Simulation summary

* KNa2Au3AsP (Cm), R3m order: TASK theoretical E_gap 0.93 eV
* SrCa4MgO6 (No. 12): r2SCAN theoretical E_gap 4.31 eV
* Al2Ga3N3As2 (No. 5), ε_biax = +3% in the (001) plane, all other strains zero: HSE06 theoretical E_gap 1.69 eV
* Sr2Ca2SiGe (Imma): HSE06 theoretical E_gap 0.84 eV
* KSmSe2 (No. 166): LDA theoretical E_gap 0.00 eV
* In2Al2PAs3 (No. 35), (001) in-plane biaxial strain of -3%: PBEsol theoretical E_gap 0.84 eV
* CdGeO3 (No. 167), P = 20 GPa: rSCAN theoretical E_gap 2.61 eV
* Ta4ReTe10 (No. 8), (001) in-plane biaxial strain of +1%: optPBE-vdW theoretical E_gap 0.00 eV
* CaCo2P2 (No. 139): PBEsol+SOC theoretical E_gap 0.00 eV
* InAl3P4 (Amm2), -1% biaxial strain in the (100) plane: LDA theoretical E_gap 1.34 eV
* In2Al4As3P3 (No. 156): optPBE-vdW theoretical E_gap 0.93 eV
* Cu4Zn3 (Immm), at 7.5 GPa: r2SCAN theoretical E_gap 0.00 eV